DFT results

We ran r2SCAN+rVV10 on a FePt(001)/CaS(100) junction (remark: this method failed a lab check: work of separation) and found that its work of separation is 1.22 J/m².

When P-4m2 AlInP2(100) [zincblende (110)] on I41/amd Mg2NF(001) is calculated with r2SCAN+rVV10, the work of separation is 0.731 J/m², the shortest distance across is 1.92 Å and the interface dipole is 2.28 eV.

When a SrHfO<sub>3</sub>(010)/tetragonal PbTiO<sub>3</sub>(100) junction is calculated with r2SCAN+rVV10, the work of separation is 3.05 J/m², the shortest distance across is 1.92 Å and the interface dipole is -2.32 eV.

When a Cu<sub>3</sub>Ge(001)/ZnO(10-10) junction is calculated with r2SCAN+rVV10 (remark: this method failed a lab check: work of separation), the work of separation is 1.34 J/m².

When a SnF<sub>4</sub>(001)/Ga<sub>2</sub>AsP(100) [zincblende (110)] junction, coincidence cell 2 is calculated with r2SCAN+rVV10, the work of separation is 0.227 J/m², the shortest distance across is 2.18 Å and the interface dipole is 1.79 eV.

When a ThN(100)/HfB<sub>12</sub>(100) junction is calculated with r2SCAN+rVV10, the work of separation is 4.14 J/m², the shortest distance across is 1.55 Å and the contact potential is -2.33 eV.

When a NaCl(110)/LaRhO<sub>3</sub>(100) junction is calculated with r2SCAN+rVV10, the work of separation is 1.01 J/m², the shortest distance across is 2.11 Å and the interface dipole is -1.71 eV.

We ran r2SCAN+rVV10 on P-4m2 Ga2AsP(001) [zincblende (100)] on Pnma CuSbS2(001) and found that its work of separation is 0.835 J/m², its shortest distance across is 2.27 Å and its interface dipole is -0.0538 eV.

When I4/mmm In(101) on P63mc ZnO(0001)A is calculated with r2SCAN+rVV10 (remark: this method failed a lab check: work of separation), the work of separation is 1.55 J/m².

We ran r2SCAN+rVV10 on a PbF<sub>2</sub>(111)/Sb<sub>2</sub>Te<sub>2</sub>Se(0001) junction and found that its work of separation is 0.347 J/m², its shortest distance across is 3.56 Å and its interface dipole is 0.194 eV.

When Cu<sub>3</sub>Au(111)/TaN-terminated Ta<sub>2</sub>N(−12−11) (ε-Fe2N structure) is calculated with r2SCAN+rVV10, the work of separation is 3.14 J/m², the work of adhesion (at most twice the metal's surface energy) is 3.14 J/m², the contact angle is 21.8 degrees and the spacing is 2.14 Å.

We ran r2SCAN+rVV10 on a KCl(100)/PbSe(100) junction, coincidence cell 2 and found that its work of separation is 0.255 J/m², its shortest distance across is 3.21 Å and its interface dipole is -0.321 eV.